Crystal; Symmetry; System; Theory; Formation enthalpy [eV atom⁻¹]; experiment
SnCeGe; Cmcm, no. 63; -; GGA-PBEsol; -0.6; -
SnHf6O13; P-1, no. 2; -; r2SCAN meta-GGA; -3.5; -
alpha-PbO2-type GeO2; -; -; r2SCAN meta-GGA; -1.8; GeO2 (phase not stated): formation enthalpy -580 kJ/mol (298 K)
Mo5As2P4; P-6m2, no. 187; -; r2SCAN meta-GGA; -0.6; -
CrBO3; Pnma; -; HSE06 hybrid DFT; -2.4; -
Ni4Co4Mn4GeSi3; P4mm, no. 99; -; r2SCAN meta-GGA; -0.4; -
ReMo3Si8; Pm, no. 6; -; r2SCAN meta-GGA; -0.4; -
IrRuSb2Te2; P2_1, no. 4; -; r2SCAN meta-GGA; -0.3; -
NbWO5; C2/c; -; r2SCAN+U; -2.5; -
Hg4Hf6C5; C2/m, no. 12; -; r2SCAN meta-GGA; -0.8; -
TlGaO4H2; Pmn2_1, no. 31; -; HSE06+D3; -1.2; -
Ti6C5H; C2/m; no spin; r2SCAN meta-GGA; -1.0; -
Zr4TiGe3; I4/mcm; -; r2SCAN meta-GGA; -0.8; -
AgB3O5; P2_12_12, no. 18; -; HSE06 hybrid DFT; -2.1; -
ZnMo2N; P6_3/mmc, no. 194; -; GGA-PBEsol; -0.2; -
WZnPbCaO6; Pc, no. 7; -; r2SCAN+rVV10; -2.3; -
Ga15SbAs16; I-43m; -; r2SCAN meta-GGA; -0.4; -
In11CrW12O48; Fmmm; -; r2SCAN+U; -2.1; -
V7CrBa16F48; P-1, no. 2; -; r2SCAN+U; -3.8; -
Cs12Ag5BiCuV5Te24; F222; -; r2SCAN+rVV10; -0.7; -
Ba5O4; I4/m, no. 87; -; r2SCAN meta-GGA; -2.4; -
Au8Ta9C6; P-3, no. 147; -; r2SCAN meta-GGA; -0.4; -
MgCu4O5; I4/m, no. 87; -; r2SCAN meta-GGA; -1.1; -
Bi4Re16Ta14Hf4Li; P4/mmm, no. 123; -; r2SCAN meta-GGA; -0.4; -
GaNi; P6/mmm, no. 191; -; r2SCAN meta-GGA; -0.4; GaNi (B2, Pm-3m): formation enthalpy -91 kJ/mol
Pt3IrSi2; P-4m2, no. 115; -; r2SCAN meta-GGA; -0.8; -
ReNb11Si24; C222, no. 21; -; r2SCAN meta-GGA; -0.5; -
Si24O50; I-4m2, no. 119; -; r2SCAN meta-GGA; -2.9; -
In3Y7N2; Cmmm, no. 65; -; r2SCAN meta-GGA; -1.0; -
NaAg3Ru2S6O24; P-1, no. 2; -; r2SCAN+U; -1.3; -
Ga2MgO4; Pnma, no. 62; -; r2SCAN meta-GGA; -2.3; -
K2CN2; C2/m; -; r2SCAN+rVV10; -0.6; -